Relaxed structures from a DFT study of an ordered monolayer of the carboxylic acid C12H25NO2 (R-COOH → RCOO* + ½ H2, R = 11-aminoundecyl) on bare Au(111)

They can include metastable forms, forms that only their symmetry keeps from distorting, and reference structures, such as a clean host or a free molecule. Many lattices were held, and may come from another functional. Learned potentials proposed many of the starting structures, and made any amorphous part.

A slab (20 Au, 24 C, 48 H, 2 N and 4 O atoms), relaxed in rev-vdW-DF2 with the first 10 atoms held:
98
Lattice="-1.4497 7.5328 0 -4.3491 -2.5109 0 0 0 42" pbc="T T F"
Au -4.349 -0.837 1
Au -1.45 -0.837 1
Au -2.899 1.674 1
Au -4.349 4.185 1
Au -1.45 4.185 1
Au -2.899 -1.674 3.367
Au -4.349 0.837 3.367
Au -1.45 0.837 3.367
Au -2.899 3.348 3.367
Au -1.45 5.859 3.367
Au -4.292 2.491 5.715
Au -1.404 2.452 5.737
Au -2.869 -0.028 5.8
Au -5.739 4.984 5.771
Au -2.864 5.02 5.75
Au -4.278 -0.881 8.148
Au -2.827 1.644 8.121
Au -4.234 4.12 8.129
Au -1.351 4.134 8.054
Au -2.799 6.621 8.133
O -4.465 -1.152 10.338
O -1.197 -0.667 10.309
O -3.095 1.805 10.328
O -4.027 3.897 10.37
C -0.639 0.331 10.872
C -3.579 2.833 10.905
C -0.627 0.274 12.392
C -3.59 2.776 12.425
H -1.444 3.054 12.57
H -4.308 5.638 12.582
H -1.584 0.714 12.728
H -3.616 1.716 12.721
H -2.118 6.744 12.679
H -3.831 -0.456 12.834
H -4.509 3.259 12.793
H -2.382 4.535 12.806
C -2.359 3.456 13.041
C -3.791 -1.538 13.052
C -3.771 -1.788 14.56
C -2.325 3.231 14.554
H -5.213 4.652 14.745
H -4.543 0.996 14.812
H -2.324 2.141 14.751
H -3.093 6.026 14.825
H -0.364 1.086 15.012
H -3.262 3.609 15.003
H -2.599 -0.062 15.145
H -1.147 4.958 15.129
C -2.585 -1.16 15.288
C -1.134 3.86 15.273
C -2.565 -1.48 16.782
C -1.116 3.542 16.769
H -1.102 2.442 16.902
H -3.999 4.953 16.915
H -3.338 1.318 17.044
H -1.887 6.343 17.051
H -3.509 -1.141 17.247
H -2.061 3.883 17.231
H -1.409 0.235 17.42
H -4.308 2.744 17.411
C -4.283 1.642 17.519
C -2.831 6.665 17.529
C -4.258 1.279 19.004
C -2.801 6.304 19.013
H -4.225 0.177 19.108
H -2.763 5.202 19.118
H -2.135 1.595 19.281
H -5.028 4.118 19.285
H -2.3 -0.919 19.489
H -0.857 4.104 19.477
H -0.228 0.494 19.68
H -3.128 2.997 19.675
C -3.084 1.894 19.764
C -1.628 6.924 19.77
C -3.046 1.51 21.244
C -1.585 6.542 21.25
H -2.968 0.41 21.334
H -1.507 5.441 21.34
H -0.933 1.887 21.533
H -3.822 4.407 21.534
H -4.003 1.781 21.726
H -2.542 6.812 21.734
H -3.401 -1.745 21.914
H -1.964 3.267 21.912
C -1.895 2.167 22.003
C -4.782 4.688 22.006
C -1.858 1.803 23.484
C -4.743 4.323 23.486
H -1.782 0.699 23.587
H -4.672 3.218 23.586
H -4.21 -0.306 23.848
H -2.743 4.709 23.852
H -2.814 2.091 23.955
H -5.697 4.613 23.959
N -0.779 2.537 24.167
N -3.659 5.049 24.169
H -0.806 2.353 25.174
H -3.689 4.865 25.175

A slab (20 Au, 24 C, 48 H, 2 N and 4 O atoms), relaxed in rev-vdW-DF2 with the first 10 atoms held:
98
Lattice="-1.4497 7.5328 0 -4.3491 -2.5109 0 0 0 42" pbc="T T F"
Au -4.349 -0.837 1
Au -1.45 -0.837 1
Au -2.899 1.674 1
Au -4.349 4.185 1
Au -1.45 4.185 1
Au -2.899 -1.674 3.367
Au -4.349 0.837 3.367
Au -1.45 0.837 3.367
Au -2.899 3.348 3.367
Au -1.45 5.859 3.367
Au -2.884 -0.075 5.75
Au -4.321 2.485 5.717
Au -1.403 2.489 5.748
Au -5.773 4.977 5.775
Au -2.864 4.979 5.797
Au -2.857 1.604 8.042
Au -4.299 4.088 8.119
Au -2.901 6.636 8.12
Au -4.339 -0.915 8.183
Au -1.383 4.11 8.15
O -1.494 -0.682 10.306
O -4.194 3.831 10.316
O -0.916 4.314 10.342
O -0.428 1.346 10.395
C -1.001 0.331 10.902
C -4.631 2.768 10.871
C -1.078 0.293 12.424
H -3.313 2.158 12.408
C -4.31 2.638 12.357
H -3.657 5.99 12.533
H -1.051 3.333 12.698
H -3.183 -0.102 12.761
H -1.117 1.331 12.791
H -4.175 3.65 12.771
H -1.549 7.433 12.754
C -2.206 -0.551 13.016
H -1.989 4.789 12.988
C -0.99 4.343 13.138
C -2.047 -0.678 14.533
C -5.032 1.75 14.632
H -4.043 1.281 14.788
H -4.634 5.031 14.792
H -2.514 6.399 14.756
H -4.127 -1.031 15.029
H -2.007 0.331 14.987
H -1.83 2.464 14.981
H -4.945 2.77 15.054
C -3.14 -1.485 15.23
H -2.738 3.952 15.221
C -1.751 3.486 15.4
C -2.924 -1.595 16.739
C -1.499 3.395 16.904
H -3.389 5.477 16.938
H -5.521 4.128 17.03
H -4.863 0.417 17.089
H -2.864 -0.578 17.174
H -2.656 1.596 17.21
H -0.648 0.585 17.269
H -1.427 4.415 17.328
H -3.568 3.082 17.45
C -5.461 5.146 17.463
C -2.584 2.614 17.641
C -5.232 5.043 18.971
C -2.354 2.507 19.148
H -4.245 4.584 19.164
H -1.368 2.045 19.339
H -2.024 5.743 19.262
H -3.722 -1.471 19.402
H -3.5 0.698 19.418
H -1.502 -0.314 19.512
H -2.293 3.523 19.584
H -4.426 2.174 19.67
C -1.964 6.759 19.699
C -3.441 1.71 19.865
C -1.728 6.649 21.205
C -3.225 1.585 21.373
H -5.077 3.706 21.393
H -2.806 4.79 21.491
H -4.332 -0.266 21.599
H -2.231 1.145 21.573
H -2.338 -1.296 21.732
H -0.256 0.129 21.651
H -3.204 2.59 21.834
H -0.947 3.697 21.858
C -2.784 5.81 21.918
C -4.302 0.742 22.052
C -2.551 5.713 23.421
C -4.105 0.601 23.557
H -1.534 5.328 23.611
H -3.122 0.142 23.76
H -4.474 5.089 23.834
H -2.587 6.737 23.851
H -4.074 1.616 24.009
H -1.726 2.658 23.965
N -3.516 4.778 24.031
N -0.801 2.243 24.128
H -0.692 2.173 25.143
H -3.42 4.78 25.05

A slab (20 Au, 24 C, 48 H, 2 N and 4 O atoms), relaxed in rev-vdW-DF2 with the first 10 atoms held:
98
Lattice="-1.4497 7.5328 0 -4.3491 -2.5109 0 0 0 42" pbc="T T F"
Au -4.349 -0.837 1
Au -1.45 -0.837 1
Au -2.899 1.674 1
Au -4.349 4.185 1
Au -1.45 4.185 1
Au -2.899 -1.674 3.367
Au -4.349 0.837 3.367
Au -1.45 0.837 3.367
Au -2.899 3.348 3.367
Au -1.45 5.859 3.367
Au -4.292 2.493 5.712
Au -1.403 2.455 5.736
Au -2.864 5.024 5.75
Au -2.869 -0.027 5.802
Au -5.741 4.988 5.772
Au -2.825 1.649 8.119
Au -4.232 4.128 8.121
Au -1.35 4.14 8.052
Au -2.797 6.629 8.141
Au -4.276 -0.874 8.151
O -4.467 -1.135 10.344
O -1.189 -0.655 10.322
O -3.106 1.814 10.325
O -4.029 3.911 10.356
C -0.638 0.349 10.882
C -3.589 2.846 10.895
C -0.633 0.306 12.404
C -3.605 2.801 12.413
H -1.461 3.084 12.569
H -4.315 5.673 12.619
H -1.594 0.745 12.729
H -3.623 1.744 12.722
H -2.122 6.779 12.702
H -3.842 -0.416 12.822
H -4.528 3.282 12.774
H -2.402 4.571 12.755
C -2.381 3.498 13.02
C -3.806 -1.493 13.066
C -2.361 3.313 14.538
C -3.806 -1.707 14.581
H -4.581 1.076 14.81
H -2.365 2.229 14.763
H -5.253 4.738 14.792
H -3.131 6.108 14.869
H -0.404 1.18 15.01
H -3.301 3.706 14.968
H -2.637 0.031 15.137
H -1.18 5.051 15.075
C -2.628 -1.063 15.31
C -1.175 3.958 15.25
C -2.628 -1.341 16.813
C -1.178 3.68 16.753
H -1.175 2.585 16.916
H -3.403 1.447 17.05
H -4.068 5.096 16.977
H -1.953 6.478 17.104
H -2.126 4.041 17.193
H -3.577 -0.986 17.256
H -1.47 0.386 17.411
H -4.365 2.89 17.363
C -4.352 1.791 17.501
C -1.452 -0.711 17.558
C -4.356 1.467 18.993
H -4.34 0.368 19.127
C -2.892 6.512 19.055
H -2.87 5.414 19.2
H -2.234 1.753 19.309
H -5.118 4.292 19.349
H -0.959 4.317 19.442
H -2.392 -0.682 19.509
H -3.209 3.187 19.624
H -0.288 0.709 19.654
C -3.189 2.087 19.755
C -1.718 7.144 19.802
C -3.199 1.763 21.248
C -1.705 6.839 21.301
H -3.151 0.665 21.383
H -1.696 5.742 21.452
H -1.086 2.093 21.598
H -3.926 4.582 21.602
H -4.163 2.078 21.689
H -1.201 -0.344 21.756
H -2.091 3.522 21.845
H -3.417 -1.487 21.887
C -2.057 2.429 22.008
C -4.87 4.948 22.043
C -2.093 2.174 23.511
C -4.871 4.655 23.55
H -1.946 1.085 23.7
H -4.945 3.563 23.708
H -4.51 0.272 23.912
H -3.092 2.424 23.907
H -4.339 -2.453 24
H -2.843 4.721 24.027
N -1.115 3.029 24.194
H -3.623 6.161 24.222
N -3.728 5.148 24.319
H -1.165 2.912 25.209

A slab (12 Au, 12 C, 24 H, 1 N and 2 O atoms), relaxed in rev-vdW-DF2 with the first 6 atoms held:
51
Lattice="0 5.0219 0 -4.3491 -2.5109 0 0 0 42" pbc="T T F"
Au -1.45 -0.837 1
Au -2.899 1.674 1
Au 0 1.674 1
Au -2.899 -1.674 3.367
Au -1.45 0.837 3.367
Au 0 3.348 3.367
Au -0.009 5.013 5.743
Au -2.874 0.009 5.775
Au -1.475 2.529 5.77
Au -2.916 1.725 8.131
Au -0.012 1.699 8.079
Au -1.46 -0.788 8.191
O -3.167 1.568 10.32
O -1.107 4.045 10.424
C -4.286 1.416 10.912
H -4.33 -0.112 12.36
C -4.198 0.989 12.376
H -2.051 0.985 12.404
H -0.72 3.906 12.917
C -2.874 1.349 13.044
H -2.77 2.451 13.077
H -2.816 -0.337 14.397
C -2.735 0.767 14.449
H -0.575 0.85 14.446
H -3.576 1.1 15.089
C -1.411 1.144 15.112
H -1.346 2.247 15.202
H -1.253 -0.595 16.391
H -3.392 -1.878 16.459
C -1.202 0.508 16.485
C -4.227 -1.61 17.136
H -4.185 -0.507 17.239
H -2.039 0.789 17.154
H -4.032 1.663 18.396
C -3.997 -2.256 18.501
H -1.841 2.914 18.46
C -2.672 3.168 19.146
H -0.482 0.518 19.181
H -2.642 -0.752 19.258
H -2.437 1.409 20.378
C -2.428 2.51 20.504
H -0.275 2.692 20.453
C -1.108 2.933 21.144
H -3.265 2.736 21.192
H -1.084 4.032 21.273
H -0.866 1.168 22.367
H -3.147 0.007 22.473
C -0.847 2.274 22.494
N -3.939 0.261 23.072
H -1.668 2.522 23.19
H -3.765 -0.175 23.98

A slab (12 Au, 12 C, 24 H, 1 N and 2 O atoms), relaxed in rev-vdW-DF2 with the first 6 atoms held:
51
Lattice="0 5.0219 0 -4.3491 -2.5109 0 0 0 42" pbc="T T F"
Au -1.45 -0.837 1
Au -2.899 1.674 1
Au 0 1.674 1
Au -2.899 -1.674 3.367
Au -1.45 0.837 3.367
Au 0 3.348 3.367
Au -2.904 -0.036 5.735
Au -0.025 -0.008 5.771
Au -1.426 2.497 5.77
Au -2.908 1.607 8.075
Au -1.468 4.102 8.133
Au -0.002 1.594 8.18
O -1.71 -0.74 10.32
O -4.002 -0.721 10.412
C -2.837 -0.621 10.909
H -3.91 1.491 12.286
C -2.727 -0.317 12.4
H -1.728 0.117 12.557
H -2.738 -1.287 12.933
H -0.439 2.617 12.93
C -3.807 0.613 12.951
H -0.257 0.381 14.345
C -3.453 1.061 14.371
H -2.459 1.55 14.354
H -3.332 0.172 15.022
C -0.111 4.527 15.007
H -1.101 4.034 15.076
H -3.043 2.995 16.315
H -0.841 1.818 16.363
C -4.032 2.501 16.392
C -0.676 0.954 17.037
H -1.662 0.457 17.132
H -3.88 1.63 17.058
H -3.593 -0.552 18.311
C -0.23 1.462 18.407
H -1.381 3.292 18.372
C -1.223 2.429 19.048
H -0.065 0.6 19.082
H -2.21 1.935 19.139
H -4.13 0.882 20.347
H -1.868 -0.208 20.36
C -0.785 2.933 20.423
C -1.762 3.938 21.027
H -2.764 -1.549 21.096
H -0.688 2.07 21.109
C -1.344 -0.602 22.411
H -0.326 -0.174 22.363
H -3.226 0.106 22.863
N -2.26 0.447 22.889
H -1.291 3.537 23.086
H -2.061 0.688 23.863

A slab (12 Au, 12 C, 24 H, 1 N and 2 O atoms), relaxed in rev-vdW-DF2 with the first 6 atoms held:
51
Lattice="0 5.0219 0 -4.3491 -2.5109 0 0 0 42" pbc="T T F"
Au -1.45 -0.837 1
Au -2.899 1.674 1
Au 0 1.674 1
Au -2.899 -1.674 3.367
Au -1.45 0.837 3.367
Au 0 3.348 3.367
Au -4.346 2.474 5.735
Au -2.877 -0.008 5.771
Au -1.474 2.496 5.767
Au -4.346 -0.903 8.073
Au -1.436 4.102 8.132
Au -2.902 1.594 8.177
O -1.186 4.283 10.321
O -3.242 1.8 10.411
C -0.059 4.413 10.907
H -3.342 -0.981 12.246
C -0.168 4.74 12.393
H -1.17 0.148 12.544
C -3.443 -1.846 12.928
H -2.458 2.674 12.922
H -0.149 3.779 12.943
C -3.809 -1.372 14.337
H -2.645 0.454 14.297
H -0.452 1.631 14.3
H -3.94 -2.25 15.001
C -2.806 -0.41 14.971
H -1.82 -0.907 15.067
H -4.24 0.603 16.233
C -3.258 0.101 16.339
H -2.073 1.911 16.301
H -3.434 -0.758 17.016
C -2.27 1.067 16.99
H -1.294 0.559 17.127
H -3.725 2.127 18.188
C -2.753 1.614 18.332
H -1.544 3.408 18.29
H -2.961 0.773 19.022
C -1.768 2.579 18.989
H -0.803 2.06 19.157
H -3.237 -1.345 20.127
H -1.041 -0.09 20.267
C -2.277 3.155 20.311
H -2.517 2.332 21.009
C -1.301 4.122 20.977
H -0.35 3.603 21.205
H -2.829 0.203 22.028
H -0.618 1.376 22.224
C -1.856 -0.274 22.262
N -1.004 0.725 22.913
H -2.07 -1.067 22.999
H -0.208 0.28 23.377

A slab (28 Au, 24 C, 48 H, 2 N and 4 O atoms), relaxed in rev-vdW-DF2 with the first 14 atoms held:
106
Lattice="-7.2484 2.5109 0 -5.7987 -5.0219 0 0 0 42" pbc="T T F"
Au -8.698 -3.348 1
Au -5.799 -3.348 1
Au -10.148 -0.837 1
Au -7.248 -0.837 1
Au -4.349 -0.837 1
Au -1.45 -0.837 1
Au -5.799 1.674 1
Au -7.248 -4.185 3.367
Au -11.598 -1.674 3.367
Au -8.698 -1.674 3.367
Au -5.799 -1.674 3.367
Au -2.899 -1.674 3.367
Au -7.248 0.837 3.367
Au -4.349 0.837 3.367
Au -7.216 -2.57 5.748
Au -8.708 -0.049 5.729
Au -5.805 -0.026 5.734
Au -2.907 -0.04 5.725
Au -10.158 -2.54 5.751
Au -4.36 -2.517 5.792
Au -7.225 2.487 5.78
Au -8.66 -3.409 8.101
Au -10.142 -0.923 8.095
Au -7.272 -0.912 8.107
Au -4.346 -0.854 8.143
Au -1.465 -0.903 8.11
Au -5.839 1.584 8.137
Au -5.816 -3.399 8.232
O -10.341 -0.859 10.268
O -4.281 -0.398 10.372
O -5.768 1.342 10.364
O -5.372 -3.242 10.465
C -4.184 -3.21 10.912
C -4.953 0.536 10.92
H -9.108 -2.643 11.924
H -2.514 -1.42 12.034
H -2.53 0.82 12.213
C -3.986 -2.944 12.403
H -9.077 -0.487 12.381
C -4.692 0.774 12.399
C -9.136 -3.538 12.572
H -4.827 -2.32 12.746
C -9.874 0.21 12.689
H -5.51 1.387 12.808
H -11.334 -1.404 12.925
H -4.68 -0.192 12.929
H -7.339 -1.698 13.556
H -0.848 -0.474 13.633
H -6.731 -3.296 13.993
C -8.886 -3.137 14.025
C -2.404 -1.89 14.142
H -7.5 0.444 14.088
C -7.497 -2.542 14.255
H -9.658 -2.413 14.346
C -8.254 1.209 14.352
H -3.168 -1.152 14.453
H -3.214 1.001 14.679
H -9.788 -0.251 14.811
H -5.664 -0.707 15.229
H -12.184 -1.967 15.265
H -5.13 -2.317 15.717
C -7.278 -2.068 15.692
H -5.846 1.445 15.747
C -7.995 1.702 15.775
C -5.872 -1.528 15.943
H -8.023 -1.29 15.941
H -1.482 -0.024 16.034
C -6.579 2.238 15.988
H -7.476 -2.906 16.388
H -8.181 0.875 16.488
H -10.493 -0.951 16.898
H -4.017 0.301 16.872
H -9.979 -2.564 17.393
C -12.126 -2.275 17.408
H -3.508 -1.311 17.372
C -5.65 -1.021 17.368
H -5.599 -3.979 17.638
C -10.703 -1.76 17.625
C -4.232 -0.506 17.6
H -6.378 -0.22 17.595
H -5.867 -1.838 18.085
H -6.545 1.944 18.139
H -8.124 -3.716 18.465
H -8.842 0.115 18.515
H -8.297 -1.491 19.01
C -10.449 -1.24 19.041
H -1.836 -0.319 18.954
C -3.974 0.016 19.013
C -9.034 -0.697 19.24
C -2.536 0.5 19.197
H -4.684 0.833 19.242
H -3.93 -2.951 19.271
H -4.186 -0.786 19.749
H -10.649 -2.046 19.773
H -6.3 -2.954 20.143
H -6.73 -0.179 20.509
H -6.022 -4.502 20.609
C -8.003 -4.012 20.601
C -8.787 -0.168 20.648
N -7.471 0.491 20.743
N -6.59 -3.671 20.815
H -8.619 -3.129 20.84
H -2.309 -1.929 20.895
H -2.479 0.242 21.347
H -8.912 -0.996 21.377
H -7.291 0.776 21.71

A slab (28 Au, 24 C, 48 H, 2 N and 4 O atoms), relaxed in rev-vdW-DF2 with the first 14 atoms held:
106
Lattice="-2.8994 10.0437 0 -4.3491 -2.5109 0 0 0 42" pbc="T T F"
Au -4.349 -0.837 1
Au -1.45 -0.837 1
Au -2.899 1.674 1
Au -4.349 4.185 1
Au -1.45 4.185 1
Au -5.799 6.696 1
Au -2.899 6.696 1
Au -2.899 -1.674 3.367
Au -4.349 0.837 3.367
Au -1.45 0.837 3.367
Au -5.799 3.348 3.367
Au -2.899 3.348 3.367
Au -4.349 5.859 3.367
Au -2.899 8.37 3.367
Au -2.89 0.026 5.741
Au -4.364 2.558 5.74
Au -1.443 2.572 5.737
Au -0.015 0.009 5.805
Au -2.903 5.046 5.78
Au -5.79 5.083 5.769
Au -4.372 7.576 5.756
Au -4.376 -0.714 8.131
Au -2.884 1.753 8.089
Au -4.378 4.281 8.131
Au -2.922 6.802 8.102
Au -1.486 -0.724 8.203
Au -1.463 4.278 8.165
Au -5.828 6.82 8.198
O -4.394 3.99 10.325
O -5.366 1.911 10.376
O -5.582 6.982 10.43
O -4.583 9.047 10.433
C -4.76 2.908 10.891
C -5.06 8 10.986
H -2.254 2.81 11.785
H -2.884 1.187 12.137
C -4.352 2.786 12.345
H -2.772 7.93 12.338
C -2.917 2.243 12.464
C -4.932 7.954 12.505
H -3.492 6.331 12.613
H -4.392 3.793 12.789
H -2.142 -1.062 12.887
H -5.061 2.132 12.876
H -5.743 7.333 12.919
C -3.556 7.397 12.91
H -4.66 -0.159 13.445
C -2.43 2.389 13.904
H -0.958 0.794 13.971
C -1.013 1.884 14.163
H -2.48 3.462 14.184
H -5.499 5.014 14.202
C -3.296 7.552 14.411
H -3.13 1.873 14.59
H -1.849 5.955 14.619
H -3.382 8.623 14.682
C -6.269 4.528 14.835
H -4.085 7.031 14.989
H -2.786 -0.402 15.237
C -4.92 -0.325 15.595
H -3.472 -1.919 15.828
H -4.97 0.771 15.76
C -3.521 -0.819 15.952
H -3.78 4.725 15.993
H -1.303 1.747 16.302
C -5.921 4.775 16.303
H -4.473 3.173 16.474
H -5.978 5.86 16.517
C -4.527 4.263 16.67
H -0.98 -0.548 17.041
H -2.329 6.81 16.955
C -3.113 -0.443 17.376
H -3.158 0.66 17.483
H -4.58 8.009 17.689
C -1.721 -0.931 17.769
H -1.991 4.486 17.756
H -3.859 -0.843 18.09
C -4.124 4.539 18.119
H -2.669 2.941 18.274
H -4.182 5.625 18.323
C -2.721 4.033 18.456
H -4.86 4.069 18.801
H -6.417 6.934 18.821
C -1.31 -0.513 19.18
H -1.361 0.593 19.255
H -4.514 1.693 19.491
H -2.769 7.957 19.489
C -2.804 9.063 19.552
H -2.036 -0.914 19.911
C -2.289 4.33 19.893
H -0.871 2.696 20.079
H -2.328 5.423 20.068
C -5.244 1.283 20.216
H -3.024 3.887 20.595
C -6.722 6.983 20.949
H -3.866 -1.96 21.037
H -2.781 1.255 21.232
H -5.249 5.554 21.169
N -5.329 6.575 21.203
C -4.778 1.606 21.63
H -3.098 9.083 21.686
H -4.76 2.712 21.759
N -3.491 0.955 21.907
H -5.034 6.863 22.139
H -1.167 3.729 22.357
H -3.143 1.202 22.836

A slab (28 Au, 24 C, 48 H, 2 N and 4 O atoms), relaxed in rev-vdW-DF2 with the first 14 atoms held:
106
Lattice="-7.2484 2.5109 0 -5.7987 -5.0219 0 0 0 42" pbc="T T F"
Au -8.698 -3.348 1
Au -5.799 -3.348 1
Au -10.148 -0.837 1
Au -7.248 -0.837 1
Au -4.349 -0.837 1
Au -1.45 -0.837 1
Au -5.799 1.674 1
Au -7.248 -4.185 3.367
Au -11.598 -1.674 3.367
Au -8.698 -1.674 3.367
Au -5.799 -1.674 3.367
Au -2.899 -1.674 3.367
Au -7.248 0.837 3.367
Au -4.349 0.837 3.367
Au -10.11 -2.542 5.738
Au -4.361 -2.549 5.743
Au -8.697 -0.005 5.75
Au -5.807 -0.033 5.721
Au -7.248 2.484 5.741
Au -7.24 -2.555 5.785
Au -2.889 -0.002 5.78
Au -10.162 -0.856 8.111
Au -7.238 -0.855 8.073
Au -4.342 -0.877 8.126
Au -1.475 -0.842 8.127
Au -5.747 1.616 8.08
Au -5.758 -3.414 8.158
Au -8.723 -3.328 8.261
O -7.131 -0.948 10.238
O -1.325 -0.784 10.335
O -5.686 -4.025 10.362
O -8.454 -2.79 10.552
C -7.711 -1.842 10.948
C -0.538 0.043 10.901
H -5.676 -0.5 12.086
H -11.548 -1.567 12.308
H -5.342 -2.193 12.428
C -7.444 -1.673 12.444
C -0.364 -0.126 12.408
H -5.553 1.727 12.576
C -5.974 -1.341 12.736
H -8.003 1.397 12.697
H -8.09 -0.839 12.777
H -6.822 -4.395 12.879
C -11.967 -2.423 12.865
H -7.79 -2.573 12.977
H -3.956 0.219 13.737
H -10.07 -0.963 14.069
H -3.584 -1.448 14.177
C -5.7 -0.976 14.194
C -11.837 -2.151 14.361
C -4.237 -0.593 14.437
H -9.734 -2.636 14.506
H -6.352 -0.132 14.488
H -5.262 -3.829 14.639
C -10.402 -1.785 14.733
H -5.979 -1.814 14.863
H -6.376 1.999 14.955
H -8.028 -3.942 15.413
H -8.486 -0.122 15.754
H -1.826 -0.573 15.88
C -3.953 -0.148 15.873
C -2.502 0.27 16.119
H -4.623 0.694 16.132
H -8.084 -1.769 16.231
C -10.205 -1.353 16.183
H -3.643 -3.028 16.415
C -8.765 -0.929 16.462
H -4.221 -0.964 16.573
H -10.493 -2.176 16.866
H -6.335 -3.032 17.093
H -6.816 0.79 17.405
H -5.913 -4.674 17.573
C -2.244 0.743 17.551
C -6.601 -3.839 17.804
H -8.728 -3.445 17.793
H -6.391 -0.849 17.885
C -8.518 -0.452 17.89
C -7.074 -0.013 18.124
H -9.2 0.389 18.117
H -2.506 -0.071 18.256
H -8.786 -1.251 18.608
H -4.631 -2.117 18.749
H -5.146 1.772 19.027
C -6.344 -3.352 19.232
H -11.467 -1.255 19.221
C -4.893 -2.925 19.461
H -7.026 -2.513 19.465
H -4.661 0.143 19.499
C -6.801 0.476 19.546
C -5.365 0.961 19.746
H -7.498 1.3 19.789
H -6.602 -4.16 19.948
H -7.033 -0.332 20.267
H -2.82 -1.467 20.511
H -8.838 -3.527 20.922
C -4.588 -2.45 20.886
H -9.877 -0.52 20.991
H -5.174 -1.543 21.113
N -9.576 -2.883 21.224
N -3.173 -2.175 21.162
C -5.086 1.464 21.157
H -11.658 -2.823 21.442
H -4.929 -3.214 21.609
H -5.177 0.619 21.871
H -9.354 -2.638 22.194
